Simulation summary

Calculations on ScCN (space group C2/m) with DFT (r2SCAN) yield a mean distance from the Sc site to its 4 nearest neighbours of 2.193 Å.

Calculations on GaSc2BN4 (space group Pm) with DFT (PBE) yield a mean distance from the Sc site to its 4 nearest neighbours of 2.056 Å.

Calculations on ScGaAl2Sb4 (space group Cm) with DFT (r2SCAN) yield a mean distance from the Sc site to its 4 nearest neighbours of 2.831 Å.

Calculations on In3ScN4 (space group Pm) with DFT (r2SCAN) yield a mean distance from the Sc site to its 4 nearest neighbours of 2.111 Å.

Calculations on ScGa2BN4 (space group Pm) with DFT (PBE) yield a mean distance from the Sc site to its 4 nearest neighbours of 2.045 Å.

With DFT (PBEsol), we obtain for ScAlN2 (space group Cm) a mean distance from the Sc site to its 4 nearest neighbours of 2.078 Å.

With DFT (PBEsol), we obtain for InSc3Al2N6 (space group Cm) a mean distance from the Sc site to its 4 nearest neighbours of 2.133 Å.

Calculations on Ca2ScVO6 (space group P21/c) with DFT (PBE) yield a mean distance from the Sc site to its 4 nearest neighbours of 2.033 Å.

With DFT (PBE), we obtain for In5ScN6 (space group Cm) a mean distance from the Sc site to its 4 nearest neighbours of 2.122 Å.

Calculations on scandium orthoaluminate (space group C2/m) with DFT (PBE) yield a mean distance from the Sc site to its 4 nearest neighbours of 2.061 Å.

With PBE+D3(BJ), we obtain for ScAl2BN4 (space group Cm) a mean distance from the Sc site to its 4 nearest neighbours of 2.178 Å.

Calculations on InGa4ScN6 (space group Cm) with DFT (PBEsol) yield a mean distance from the Sc site to its 4 nearest neighbours of 2.070 Å.